First-principles data

Task: estimate the DFT (r2SCAN) result for the TiC(001)/Ir(111) (rock-salt/fcc) heterostructure (stacking from bottom to top, 11:16 coincidence cell, strain ≤ 1%, close-packed rows rotated by 4° from one crystal to the next) (remark: an idealized interface).
Answer: areal net Bader charge density of the lower TiC slab 1.4 e/nm² and upper iridium net Bader charge per unit area -1.4 e/nm²